Simulation summary

[r2SCAN] Nb11W5 [Pm-3m]: bulk modulus K = 214 GPa